Relaxed structures from a DFT study of these cases:
- an N vacancy with added 2 H near the interface of SiO2 on the polar faces of GaN
- an N vacancy near the interface of SiO2 on the polar faces of GaN

They can include metastable forms and reference structures, such as a clean host or a free molecule. Learned potentials proposed many of the starting structures, and made any amorphous part.

A periodic cell (Ga79H8N74O73Si33, charge +1), relaxed in HSE06:
267
Lattice="11.4786 0 0 -0.4415 11.4701 0 0.483 -0.349 25.1699" pbc="T T T"
N 8.431 7.238 0.511
N 2.272 8.882 0.457
N 4.562 11.143 0.62
N 9.346 4.218 0.719
N 3.19 5.766 0.733
N 0.087 6.514 0.734
N 5.381 8.039 0.708
N 6.213 4.913 0.763
N 10.679 9.597 0.841
N 7.689 10.374 0.848
N 1.855 0.491 0.864
N 10.277 1.223 0.923
N 7.161 1.957 0.914
N 0.974 3.504 0.866
N 4.072 2.756 0.982
Ga 4.041 9.379 1.228
Ga 7.978 5.469 1.27
Ga 1.847 7.095 1.277
Ga 10.221 7.769 1.26
Ga 7.168 8.573 1.331
Ga 0.996 10.122 1.331
Ga 6.728 0.142 1.387
Ga 3.686 0.916 1.357
Ga 8.94 2.467 1.446
Ga 11.087 4.774 1.374
Ga 4.961 6.232 1.387
Ga 0.529 1.738 1.506
Ga 5.842 3.218 1.537
Ga 2.726 4.031 1.452
Ga 9.42 10.921 1.497
N 4.047 9.351 3.233
N 3.638 0.928 3.341
N 11.104 4.762 3.334
N 8.016 5.534 3.27
N 4.939 6.289 3.332
N 1.855 7.081 3.262
N 10.209 7.811 3.255
N 7.148 8.568 3.289
N 0.982 10.104 3.296
N 6.71 0.155 3.351
N 0.542 1.718 3.429
N 8.909 2.477 3.401
N 2.722 4.017 3.387
N 9.376 10.882 3.425
N 5.824 3.228 3.453
Ga 0.078 6.559 3.91
Ga 8.466 7.296 3.942
Ga 5.369 8.084 3.923
Ga 2.305 8.845 3.94
Ga 10.699 9.575 3.948
Ga 1.87 0.416 3.963
Ga 10.247 1.209 4.02
Ga 7.148 1.935 4.009
Ga 4.038 2.717 4.006
Ga 0.954 3.514 4.007
Ga 9.334 4.279 3.968
Ga 6.272 5.034 3.985
Ga 3.166 5.809 3.964
Ga 7.592 10.351 3.964
Ga 4.5 11.114 3.958
N 1.848 0.424 5.919
N 7.126 1.952 5.95
N 0.944 3.508 5.944
N 9.328 4.286 5.928
N 6.254 5.04 5.942
N 3.166 5.805 5.92
N 0.076 6.558 5.888
N 8.46 7.313 5.92
N 5.372 8.084 5.904
N 2.299 8.849 5.909
N 10.7 9.591 5.907
N 7.583 10.36 5.923
N 4.495 11.123 5.929
N 10.24 1.206 5.97
N 4.026 2.734 5.962
Ga 3.604 0.931 6.548
Ga 8.892 2.492 6.529
Ga 5.807 3.249 6.549
Ga 1.835 7.068 6.544
Ga 10.234 7.824 6.539
Ga 7.132 8.587 6.547
Ga 9.364 10.862 6.521
Ga 6.704 0.165 6.556
Ga 0.548 1.715 6.562
Ga 2.696 4.032 6.566
Ga 11.102 4.78 6.553
Ga 8.006 5.539 6.584
Ga 4.924 6.307 6.568
Ga 4.056 9.345 6.569
Ga 0.975 10.122 6.554
N 6.711 0.174 8.521
N 3.598 0.941 8.505
N 0.558 1.716 8.525
N 8.869 2.5 8.462
N 5.793 3.26 8.506
N 2.659 4.048 8.513
N 11.089 4.771 8.506
N 4.917 6.305 8.545
N 1.822 7.067 8.494
N 10.215 7.838 8.514
N 7.133 8.596 8.533
N 0.982 10.138 8.523
N 9.374 10.861 8.47
N 7.983 5.543 8.578
N 4.063 9.344 8.555
Ga 10.22 1.219 8.989
Ga 7.119 1.982 9.118
Ga 3.993 2.766 9.056
Ga 9.342 4.248 9.138
Ga 0.061 6.549 9.138
Ga 8.458 7.332 9.089
Ga 2.264 8.827 9.142
Ga 7.623 10.385 9.136
Ga 4.493 11.165 9.11
Ga 1.86 0.437 9.203
Ga 0.912 3.509 9.212
Ga 6.197 5.016 9.204
Ga 3.138 5.807 9.192
Ga 5.392 8.06 9.186
Ga 10.709 9.616 9.15
N 10.183 1.252 10.868
N 3.939 2.805 10.946
N 0.021 6.572 11.045
N 7.084 1.984 11.078
N 9.302 4.246 11.081
N 3.134 5.809 11.128
O 8.383 7.311 11.099
N 2.296 8.819 11.097
N 10.768 9.63 11.115
N 7.699 10.391 11.091
N 4.484 11.175 11.098
N 0.826 3.488 11.223
N 6.164 4.999 11.249
N 5.415 8.078 11.216
N 1.895 0.46 11.267
Ga 4.047 9.373 11.458
Ga 7.963 5.453 11.633
Ga 9.5 10.975 11.613
Ga 6.743 0.191 11.688
Ga 3.703 1.083 11.71
Ga 0.397 1.626 11.666
Ga 8.877 2.435 11.669
Ga 5.671 3.138 11.702
Ga 2.644 4.023 11.796
Ga 1.79 7.036 11.827
Ga 10.342 7.882 11.823
Ga 11.028 4.865 11.877
Ga 4.834 6.295 11.942
Ga 7.139 8.71 11.867
Ga 1.053 10.109 11.905
O 10.95 0.313 13.12
O 4.887 2.048 13.178
H 2.683 3.926 13.324
H 1.561 6.916 13.347
H 9.998 7.883 13.313
O 8.956 1.973 13.431
O 6.185 11.275 13.418
O 8.403 5.452 13.466
O 1.497 9.77 13.635
O 7.332 8.895 13.655
O 4.874 6.287 13.774
Si 10.029 5.344 14.105
Si 9.84 0.879 14.22
H 7.76 5.678 14.181
Si 7.057 10.333 14.378
O 8.501 11.068 14.675
Si 5 2.395 14.782
O 6.176 3.552 14.834
O 3.256 8.053 14.786
Si 2.424 9.446 14.899
O 10.076 4.034 15.025
O 3.559 10.612 14.955
Si 3.983 6.638 15.084
O 9.938 6.572 15.196
O 3.575 2.942 15.3
O 2.833 5.488 15.294
O 10.657 1.541 15.45
O 5.433 1.166 15.719
O 1.012 3.464 15.668
O 6.115 10.219 15.701
O 7.565 5.697 15.826
Si 2.525 4.016 15.901
Si 10.953 3.05 15.963
Si 4.742 11.049 15.976
Si 6.888 4.195 16.144
Si 8.785 6.747 16.329
O 1.603 9.401 16.272
O 4.867 6.739 16.48
O 8.432 8.321 16.526
O 7.971 3.173 16.725
O 10.601 9.81 16.85
O 5.724 4.413 17.232
Si 9.122 9.502 17.433
O 10.426 3.18 17.5
O 2.681 4.106 17.477
Si 0.591 9.514 17.498
O 4.236 10.768 17.48
O 8.153 10.786 17.623
Si 5.362 5.896 17.799
O 9.249 6.233 17.777
Si 8.89 3.057 18.067
O 0.592 8.12 18.341
O 1.042 10.743 18.465
O 6.738 6.355 18.572
O 8.633 1.653 18.787
Si 8.061 0.151 18.932
Si 2.835 4.83 18.893
O 4.17 5.765 18.869
Si 4.917 -0.247 19.02
Si 8.244 5.845 19.003
O 9.425 9.035 18.956
O 6.476 0.142 19.09
O 8.421 4.231 19.093
O 1.558 5.764 19.197
O 4.081 1.111 19.303
Si 1.063 7.24 19.625
O 2.985 3.604 19.903
Si 1.252 -0.191 19.986
O 4.06 9.992 20.011
O 1.691 1.352 20.208
Si 3.17 2.051 20.267
O 2.328 7.987 20.285
Si 9.5 9.983 20.282
O 8.195 10.921 20.275
O 10.739 11.014 20.331
O 8.702 6.533 20.375
O 11.304 7.029 20.67
Si 2.9 9.343 20.958
O 1.7 10.422 21.017
Si 9.827 7.279 21.277
O 9.573 8.871 21.428
O 3.932 2.176 21.678
O 5.335 0.052 22.355
O 3.242 8.946 22.499
Si 4.809 1.484 22.824
O 9.624 6.722 22.806
O 5.731 8.976 23.434
O 4.904 4.509 23.516
O 1.111 7.665 23.53
O 6.009 2.263 23.591
O 9.76 2.258 23.634
O 11.04 4.614 23.569
O 2.312 5.063 23.576
O 8.337 4.432 23.657
O 6.956 6.591 23.668
O 7.769 -0.229 23.826
O 1.098 1.208 23.756
O 4.255 6.937 23.826
Si 2.272 8.722 23.8
O 8.338 8.658 23.803
Ga 5.585 10.714 23.797
O 9.891 10.68 23.844
Ga 0.751 5.915 23.944
Si 8.512 7.071 23.931
O 1.626 10.22 23.883
O 3.678 1.045 23.969
Ga 6.578 4.023 23.978
Ga 10.83 0.92 24.116
Si 9.767 3.794 24.064
Si 3.758 5.409 24.105
Si 5.717 7.576 24.108
Si 8.428 10.185 24.248
Si 2.288 0.297 24.274
H 1.469 3.102 25.014
H 11.108 9.371 24.996
H 7.614 1.578 25.059
H 4.633 2.43 25.137

A periodic cell (Ga79H8N74O73Si33, net moment 1 μB), relaxed in HSE06:
267
Lattice="11.4786 0 0 -0.4415 11.4701 0 0.483 -0.349 25.1699" pbc="T T T"
N 2.3 8.875 0.442
N 8.457 7.233 0.507
N 4.592 11.139 0.605
N 9.377 4.21 0.701
N 6.245 4.907 0.746
N 3.223 5.759 0.716
N 0.117 6.505 0.72
N 5.41 8.038 0.691
N 1.01 3.497 0.848
N 10.708 9.593 0.826
N 7.717 10.376 0.842
N 1.887 0.488 0.856
N 10.309 1.219 0.906
N 7.192 1.952 0.899
N 4.109 2.75 0.968
Ga 10.253 7.764 1.247
Ga 4.072 9.375 1.217
Ga 3.72 0.911 1.348
Ga 8.01 5.461 1.26
Ga 1.88 7.087 1.259
Ga 7.196 8.573 1.322
Ga 1.027 10.117 1.316
Ga 6.756 0.14 1.381
Ga 8.971 2.461 1.434
Ga 2.761 4.023 1.436
Ga 11.119 4.764 1.356
Ga 4.995 6.229 1.37
Ga 0.559 1.734 1.495
Ga 5.877 3.214 1.526
Ga 9.45 10.918 1.483
N 1.9 7.074 3.238
N 10.249 7.806 3.236
N 4.091 9.346 3.218
N 6.749 0.15 3.341
N 3.681 0.921 3.327
N 11.141 4.75 3.311
N 8.055 5.526 3.252
N 4.983 6.284 3.312
N 7.186 8.564 3.274
N 1.024 10.099 3.274
N 0.578 1.71 3.413
N 8.945 2.47 3.386
N 5.867 3.222 3.438
N 2.763 4.008 3.37
N 9.41 10.878 3.405
Ga 1.912 0.411 3.947
Ga 3.213 5.802 3.946
Ga 0.122 6.549 3.881
Ga 8.505 7.291 3.924
Ga 5.411 8.077 3.918
Ga 2.348 8.84 3.921
Ga 10.739 9.577 3.924
Ga 10.282 1.202 4.011
Ga 7.187 1.928 4.007
Ga 4.083 2.71 3.996
Ga 0.994 3.506 3.992
Ga 9.371 4.272 3.957
Ga 6.313 5.028 3.977
Ga 7.63 10.344 3.96
Ga 4.543 11.108 3.955
N 0.135 6.544 5.845
N 1.9 0.421 5.895
N 7.171 1.941 5.946
N 4.081 2.725 5.946
N 0.99 3.496 5.924
N 9.369 4.279 5.909
N 6.303 5.033 5.927
N 3.226 5.795 5.894
N 8.51 7.309 5.888
N 5.425 8.073 5.894
N 2.353 8.846 5.883
N 10.748 9.604 5.871
N 7.627 10.348 5.915
N 4.547 11.115 5.921
N 10.278 1.198 5.956
Ga 3.654 0.924 6.539
Ga 0.589 1.699 6.543
Ga 8.935 2.487 6.53
Ga 2.749 4.023 6.541
Ga 11.144 4.772 6.528
Ga 1.895 7.06 6.507
Ga 10.295 7.825 6.477
Ga 1.025 10.118 6.531
Ga 9.404 10.854 6.521
Ga 6.756 0.153 6.569
Ga 5.86 3.246 6.554
Ga 8.053 5.544 6.579
Ga 4.98 6.297 6.572
Ga 7.188 8.573 6.556
Ga 4.111 9.336 6.565
N 1.906 7.061 8.443
N 10.33 7.856 8.408
N 6.77 0.154 8.534
N 3.653 0.932 8.49
N 0.596 1.689 8.496
N 8.914 2.496 8.458
N 5.852 3.258 8.506
N 2.718 4.035 8.476
N 11.131 4.761 8.475
N 4.98 6.291 8.543
N 7.199 8.568 8.534
N 4.127 9.335 8.543
N 1.043 10.14 8.489
N 9.408 10.851 8.468
N 8.032 5.558 8.554
Ga 10.255 1.208 8.993
Ga 4.05 2.758 9.046
Ga 7.167 1.97 9.132
Ga 0.969 3.486 9.146
Ga 9.363 4.264 9.129
Ga 0.138 6.555 9.053
Ga 8.601 7.34 9.124
Ga 2.318 8.822 9.11
Ga 10.769 9.618 9.118
Ga 4.544 11.156 9.115
Ga 1.913 0.43 9.19
Ga 6.269 5.016 9.242
Ga 3.197 5.794 9.172
Ga 5.456 8.043 9.203
Ga 7.671 10.341 9.177
N 10.201 1.225 10.875
N 3.97 2.781 10.926
N 0.109 6.568 10.949
N 7.119 1.962 11.088
N 0.881 3.442 11.121
N 9.305 4.261 11.059
N 3.164 5.787 11.096
N 2.317 8.823 11.053
N 10.831 9.646 11.081
N 7.723 10.311 11.148
N 4.518 11.17 11.104
N 5.393 8.068 11.226
N 1.931 0.452 11.254
N 6.166 4.953 11.277
Ga 4.053 9.371 11.44
Ga 0.428 1.611 11.626
Ga 9.527 10.94 11.646
Ga 6.782 0.166 11.707
Ga 3.732 1.079 11.723
Ga 8.913 2.442 11.68
Ga 5.684 3.108 11.718
Ga 11.086 4.819 11.653
H 7.802 7.12 11.699
Ga 10.39 7.859 11.655
Ga 2.668 4.006 11.762
Ga 1.839 7.029 11.799
Ga 7.93 5.346 11.895
Ga 1.091 10.101 11.881
Ga 4.842 6.271 11.965
Ga 7.081 8.652 12.019
H 9.611 7.799 12.975
O 10.934 0.278 13.15
O 4.851 2.07 13.197
H 2.671 3.912 13.287
H 1.665 7.023 13.313
O 9.014 2.019 13.441
O 11.081 5.263 13.395
O 6.635 -0.076 13.46
O 8.4 5.225 13.588
O 1.487 9.767 13.617
O 4.752 6.329 13.79
O 7.22 8.976 13.777
Si 9.85 0.903 14.25
Si 9.813 5.324 14.357
Si 7.015 10.436 14.451
O 8.475 11.131 14.739
Si 4.917 2.447 14.806
O 6.087 3.588 14.896
O 3.169 8.07 14.911
Si 2.37 9.476 14.921
O 3.522 10.628 14.95
Si 3.898 6.644 15.131
O 3.458 2.961 15.266
O 2.743 5.498 15.338
O 9.766 6.676 15.281
O 9.908 4.095 15.381
O 10.654 1.565 15.482
O 5.311 1.222 15.763
O 0.92 3.484 15.808
O 6.069 10.341 15.769
Si 2.44 4.026 15.94
O 7.447 5.728 16.038
Si 4.659 11.105 16.002
Si 10.869 3.05 16.109
Si 6.817 4.223 16.209
O 1.504 9.534 16.269
Si 8.63 6.811 16.417
O 4.781 6.726 16.53
O 8.271 8.392 16.628
O 7.851 3.15 16.825
O 10.5 9.833 16.874
O 5.632 4.397 17.303
O 2.694 4.076 17.51
Si 9.029 9.547 17.491
Si 0.498 9.56 17.503
O 4.125 10.797 17.492
O 10.341 3.043 17.658
O 8.101 10.859 17.709
Si 5.289 5.886 17.848
O 9.166 6.35 17.876
Si 8.779 3.054 18.158
O 0.551 8.146 18.313
O 0.923 10.771 18.512
O 6.633 6.367 18.668
Si 2.773 4.829 18.913
O 4.093 5.776 18.929
Si 4.818 -0.236 19.029
Si 7.964 0.172 19.025
O 8.464 1.696 18.952
O 9.382 9.09 19.01
O 6.379 0.104 19.144
O 8.36 4.278 19.148
Si 8.158 5.888 19.06
O 1.474 5.76 19.155
O 4 1.134 19.313
Si 0.994 7.24 19.584
Si 1.167 -0.185 20.042
O 2.876 3.618 19.956
O 3.949 10.001 20.007
O 1.647 1.34 20.3
Si 3.111 2.067 20.3
O 2.26 7.958 20.279
Si 9.432 10.019 20.343
O 8.102 10.921 20.361
O 10.651 11.076 20.413
O 8.607 6.565 20.451
O 11.237 7.038 20.633
Si 2.816 9.318 20.948
O 1.594 10.37 21.044
Si 9.783 7.298 21.284
O 9.546 8.889 21.472
O 3.934 2.191 21.683
O 5.35 0.057 22.339
O 3.226 8.926 22.476
Si 4.825 1.489 22.81
O 9.653 6.732 22.823
O 5.733 8.975 23.414
O 4.93 4.506 23.498
O 1.114 7.665 23.534
O 9.785 2.249 23.619
O 6.03 2.261 23.576
O 8.363 4.424 23.641
O 11.068 4.601 23.551
O 2.336 5.066 23.562
O 1.125 1.201 23.745
O 6.977 6.584 23.66
O 7.789 -0.232 23.815
O 4.279 6.934 23.813
Si 2.285 8.713 23.794
O 8.332 8.653 23.818
Ga 5.605 10.715 23.776
O 9.91 10.671 23.835
Ga 0.768 5.91 23.928
Si 8.531 7.067 23.935
O 1.65 10.216 23.885
O 3.704 1.04 23.962
Si 9.793 3.785 24.047
Ga 6.604 4.021 23.962
Ga 10.857 0.911 24.1
Si 3.784 5.405 24.089
Si 5.74 7.577 24.091
Si 8.446 10.183 24.243
Si 2.315 0.293 24.269
H 7.646 1.57 25.045
H 1.504 3.093 24.997
H 11.137 9.365 24.981
H 4.675 2.421 25.124

A periodic cell (Ga79H8N74O73Si33, net moment 1 μB), relaxed in HSE06:
267
Lattice="11.4786 0 0 -0.4415 11.4701 0 0.483 -0.349 25.1699" pbc="T T T"
N 2.296 8.871 0.44
N 8.454 7.229 0.5
N 4.588 11.135 0.602
N 9.373 4.205 0.696
N 6.241 4.903 0.742
N 3.219 5.753 0.711
N 0.113 6.5 0.715
N 5.405 8.033 0.686
N 1.006 3.491 0.846
N 10.704 9.588 0.822
N 7.712 10.371 0.837
N 1.883 0.483 0.855
N 10.306 1.215 0.902
N 7.189 1.948 0.895
N 4.104 2.745 0.966
Ga 10.249 7.759 1.242
Ga 4.068 9.371 1.213
Ga 3.715 0.906 1.346
Ga 8.007 5.457 1.254
Ga 1.877 7.082 1.255
Ga 7.192 8.568 1.316
Ga 1.022 10.112 1.314
Ga 6.751 0.135 1.377
Ga 8.967 2.455 1.43
Ga 2.757 4.019 1.434
Ga 11.115 4.758 1.351
Ga 4.991 6.224 1.365
Ga 0.555 1.729 1.494
Ga 5.873 3.208 1.522
Ga 9.445 10.914 1.478
N 8.05 5.52 3.246
N 1.897 7.069 3.234
N 10.246 7.801 3.231
N 4.085 9.341 3.214
N 6.743 0.146 3.337
N 3.676 0.915 3.326
N 11.138 4.743 3.305
N 4.978 6.278 3.306
N 7.18 8.559 3.269
N 1.02 10.094 3.272
N 0.573 1.704 3.413
N 8.94 2.463 3.382
N 5.862 3.215 3.434
N 2.758 4.002 3.367
N 9.405 10.874 3.4
Ga 1.907 0.405 3.947
Ga 9.368 4.265 3.949
Ga 3.209 5.796 3.943
Ga 0.119 6.541 3.874
Ga 8.5 7.286 3.917
Ga 5.404 8.071 3.911
Ga 2.343 8.835 3.919
Ga 10.735 9.573 3.918
Ga 10.277 1.196 4.01
Ga 7.182 1.923 4.005
Ga 4.078 2.704 3.995
Ga 0.989 3.5 3.99
Ga 6.306 5.021 3.969
Ga 7.626 10.341 3.953
Ga 4.538 11.102 3.953
N 0.133 6.535 5.836
N 1.895 0.414 5.896
N 7.166 1.935 5.944
N 4.075 2.717 5.945
N 0.985 3.489 5.922
N 9.366 4.269 5.9
N 6.294 5.024 5.918
N 3.222 5.788 5.891
N 8.505 7.304 5.883
N 5.415 8.067 5.886
N 2.346 8.841 5.881
N 10.744 9.601 5.864
N 7.623 10.347 5.907
N 4.542 11.109 5.92
N 10.272 1.189 5.956
Ga 3.649 0.916 6.54
Ga 0.583 1.692 6.544
Ga 8.931 2.48 6.529
Ga 2.743 4.016 6.541
Ga 11.139 4.765 6.525
Ga 1.891 7.053 6.504
Ga 10.299 7.82 6.461
Ga 7.176 8.573 6.535
Ga 1.018 10.112 6.532
Ga 9.398 10.846 6.522
Ga 6.751 0.148 6.569
Ga 5.854 3.239 6.553
Ga 8.045 5.529 6.558
Ga 4.975 6.29 6.569
Ga 4.105 9.33 6.563
N 1.902 7.054 8.439
N 10.328 7.848 8.384
N 6.765 0.148 8.536
N 3.646 0.923 8.491
N 0.588 1.681 8.497
N 8.909 2.49 8.458
N 5.846 3.251 8.505
N 2.71 4.027 8.476
N 11.123 4.754 8.472
N 8.022 5.544 8.528
N 4.977 6.283 8.541
N 7.186 8.57 8.508
N 4.123 9.329 8.543
N 1.033 10.13 8.494
N 9.401 10.839 8.473
Ga 10.247 1.2 8.997
Ga 4.042 2.75 9.046
Ga 0.132 6.549 9.047
Ga 8.579 7.329 9.009
Ga 7.163 1.964 9.134
Ga 0.959 3.478 9.15
Ga 9.353 4.261 9.129
Ga 2.313 8.814 9.11
Ga 10.76 9.602 9.122
Ga 4.539 11.15 9.118
Ga 1.905 0.422 9.194
Ga 6.265 5.008 9.243
Ga 3.192 5.786 9.171
Ga 5.453 8.037 9.199
Ga 7.661 10.332 9.183
H 8.934 7.49 10.585
N 10.188 1.22 10.878
N 3.962 2.771 10.926
N 0.127 6.55 10.944
N 7.117 1.955 11.089
N 0.87 3.429 11.125
N 9.287 4.279 11.058
N 3.166 5.777 11.095
N 2.318 8.815 11.053
N 10.824 9.637 11.104
N 4.518 11.161 11.112
N 5.404 8.059 11.225
N 7.716 10.288 11.159
N 1.925 0.443 11.254
N 6.162 4.942 11.276
Ga 4.056 9.359 11.437
Ga 0.416 1.596 11.642
Ga 11.077 4.813 11.646
Ga 6.783 0.158 11.713
Ga 3.725 1.069 11.723
Ga 8.908 2.452 11.682
Ga 5.678 3.098 11.717
Ga 10.381 7.829 11.698
Ga 9.516 10.936 11.654
Ga 2.66 3.997 11.761
Ga 1.84 7.018 11.797
Ga 1.092 10.091 11.885
Ga 7.906 5.327 11.96
Ga 4.842 6.262 11.963
H 7.729 7.065 12.089
Ga 7.073 8.638 12.074
O 10.947 0.297 13.151
O 4.848 2.072 13.199
H 2.658 3.911 13.287
H 1.676 7.017 13.313
O 9.043 2.05 13.446
O 11.049 5.289 13.383
O 6.658 -0.026 13.475
O 8.388 5.035 13.635
O 1.498 9.776 13.621
O 4.759 6.331 13.789
O 7.213 9.02 13.819
Si 9.869 0.931 14.255
Si 9.796 5.305 14.368
Si 7.023 10.485 14.476
Si 4.919 2.456 14.805
O 8.492 11.165 14.753
O 6.086 3.596 14.897
O 3.182 8.079 14.904
Si 2.382 9.483 14.923
O 3.534 10.636 14.955
Si 3.904 6.65 15.129
O 9.695 6.715 15.2
O 3.464 2.977 15.26
O 2.744 5.51 15.338
O 10.673 1.592 15.485
O 9.974 4.158 15.466
O 5.302 1.242 15.778
O 0.951 3.477 15.85
O 6.081 10.388 15.794
Si 2.462 4.039 15.953
O 7.424 5.754 16.026
Si 4.658 11.125 16.017
Si 10.899 3.058 16.148
Si 6.822 4.237 16.202
O 1.517 9.536 16.272
Si 8.609 6.84 16.386
O 4.781 6.731 16.531
O 8.267 8.422 16.625
O 7.874 3.177 16.812
O 10.512 9.838 16.871
O 5.647 4.405 17.309
O 2.741 4.097 17.517
Si 0.509 9.565 17.504
Si 9.039 9.565 17.49
O 4.113 10.809 17.5
O 10.355 3.018 17.69
O 8.125 10.886 17.712
Si 5.302 5.897 17.849
O 9.171 6.367 17.834
Si 8.784 3.066 18.158
O 0.56 8.151 18.314
O 0.933 10.776 18.512
O 6.649 6.39 18.655
Si 2.798 4.845 18.924
O 4.117 5.792 18.944
Si 4.822 -0.23 19.037
Si 7.969 0.185 19.028
O 8.437 1.719 18.958
Si 8.176 5.91 19.034
O 9.389 9.103 19.008
O 6.386 0.093 19.141
O 8.378 4.302 19.136
O 1.493 5.769 19.156
O 4.015 1.145 19.325
Si 1.006 7.247 19.586
Si 1.175 -0.173 20.041
O 2.892 3.631 19.964
O 3.955 10.007 20.014
O 1.653 1.353 20.293
Si 3.119 2.078 20.305
O 2.267 7.97 20.284
Si 9.441 10.032 20.342
O 8.625 6.589 20.424
O 8.112 10.936 20.363
O 10.659 11.089 20.411
O 11.25 7.043 20.634
Si 2.82 9.329 20.954
O 1.601 10.385 21.047
Si 9.793 7.309 21.277
O 9.561 8.9 21.47
O 3.928 2.196 21.695
O 5.353 0.058 22.335
O 3.226 8.935 22.483
Si 4.823 1.486 22.813
O 9.647 6.731 22.811
O 5.732 8.971 23.409
O 4.928 4.505 23.492
O 11.063 4.6 23.546
O 1.113 7.659 23.529
O 9.783 2.245 23.613
O 6.026 2.258 23.582
O 8.36 4.421 23.636
O 2.334 5.06 23.557
O 1.123 1.199 23.743
O 6.974 6.581 23.655
O 7.785 -0.236 23.811
O 4.275 6.93 23.808
Si 2.279 8.711 23.795
O 8.33 8.65 23.81
Ga 5.601 10.71 23.772
O 9.907 10.669 23.833
Ga 0.767 5.905 23.923
Si 8.528 7.065 23.926
O 1.636 10.211 23.887
O 3.703 1.026 23.963
Si 9.789 3.782 24.042
Ga 6.601 4.019 23.959
Ga 10.854 0.909 24.096
Si 3.781 5.401 24.084
Si 5.736 7.572 24.086
Si 8.443 10.18 24.239
Si 2.31 0.287 24.268
H 7.641 1.566 25.041
H 1.502 3.084 24.994
H 11.135 9.362 24.978
H 4.671 2.417 25.122
